* Al(iPr-amd)(CH3)2 adsorbed on Al/Cu-terminated θ-CuAl2(101), iPr-amd: N,N'-diisopropylacetamidinate: r²SCAN+rVV10//rev-vdW-DF2 (remark: the same calculation in rev-vdW-DF2 missed its lab check on binding energies) harmonic free energy of adsorption at 10 Pa (200 °C) 0.46 eV, harmonic free energy of adsorption at 10 Pa (300 °C) 0.79 eV, harmonic free energy of adsorption at 10 Pa (400 °C) 1.11 eV